Simulation summary

PBEsol (partly with r2SCAN force constants) + T-matrix gives cobalt substituting for carbon in 4H-carborundum (4H, Co_C(k), q = +1, Co atom relaxed off-site, akin to an Co_i–vacancy complex) (remark: not checked against measurements; the defect's scattering is probably a little low; a weak resonance can come from the cell's size; from a small supercell, whose images affect the defect strongly; rough, as a distortion around the defect is nearly unstable) a resonance frequency for phonon scattering of 2.6 THz.
r2SCAN + T-matrix predicts that Ru on Si's site in diamond cubic Si [Fd-3m] (neutral) (remark: not checked against measurements) has a resonance frequency for phonon scattering of 2.9 THz.
PBEsol (partly with r2SCAN force constants) + T-matrix gives a substitutional platinum atom in germanium (Ge) (neutral charge state) (remark: not checked against measurements; rough, as its electronic state depends on the k-points; the host's gap nearly or wholly closes in this functional; rough, as an atom is too loosely held to be harmonic; the force constants are rough) a resonance frequency for phonon scattering of 0.61 THz.
PBEsol (partly with r2SCAN force constants) + T-matrix predicts that interstitial Mg in zinc-blende AlAs [F-43m] (charge +2) (remark: not checked against measurements; the defect's scattering is probably a little low; a weak resonance can come from the cell's size) has a resonance frequency for phonon scattering of 4.2 THz.
HSE06 (partly with r2SCAN force constants) + T-matrix gives erbium substituting for indium in rhombohedral IGZO (ZnInGaO4) [R3m, no. 160] (ordered model, charge q = 0) (remark: not checked against measurements; the real, disordered material conducts heat much less well) a resonance frequency for phonon scattering of 1.9 THz.
HSE06 (partly with r2SCAN force constants) + T-matrix gives tin substituting for aluminum in alpha-aluminum(III) oxide [R-3c, no. 167] (net charge -1 e) (remark: not checked against measurements; the defect's scattering is probably a little low; a weak resonance can come from the cell's size) a resonance frequency for phonon scattering of 3.4 THz.
HSE06 (partly with r2SCAN force constants) + T-matrix predicts that magnesium substituting for boron in cubic boron nitride (BN) [F-43m, no. 216] (charge state +1, 2 unpaired electrons) (remark: not checked against measurements; the defect's scattering is probably a little low; a weak resonance can come from the cell's size; leaves out scattering by the defect's spin or reorientation; rough, as its spin state depends on the k-points) has a resonance frequency for phonon scattering of 8.1 THz.
PBEsol (partly with r2SCAN force constants) + T-matrix predicts that indium substituting for beryllium in wurtzite beryllium monoxide [P63mc, no. 186] (net charge -1 e) (remark: not checked against measurements; the defect's scattering is probably a little low; a weak resonance can come from the cell's size; from a small supercell, whose images affect the defect strongly) has a resonance frequency for phonon scattering of 3.1 THz.